DFT-r2SCAN run on cubic YRuZn4 (space group F-43m, No. 216) finished: unit-cell edge length a = 7.177 Å
DFT-r2SCAN run on HfZrN2O (space group I4mm) finished: unit-cell edge length a = 4.001 Å, length of lattice vector c = 10.96 Å